- cubic BP, (110)-oriented surface, 11.3 Å thick film: WC VBM depth below vacuum 5.39 eV
- CrSiTe3 (R-3), isolated sheet, 2 layers thick: r²SCAN VBM depth below vacuum 5.15 eV
- Ga3Sb2P (Imm2), (010)-oriented surface, 18.7 Å thick film: PBEsol VBM depth below vacuum 4.51 eV
- ordered MoTe1.25Se0.75, isolated sheet: HSE06 (remark: doubtful) VBM depth below vacuum 5.40 eV